Formula; Case; Method; Nearest-neighbor distance averaged over all atoms [Å]; Shortest center-to-vertex distance in the Ga coordination polyhedron [Å]; Distance from Ga to its farthest first-shell neighbor [Å]
calcite-type GaBO3; +3% biaxial strain in the (10-10) plane, other dimensions held; r²SCAN; 1.510; 2.006; 2.076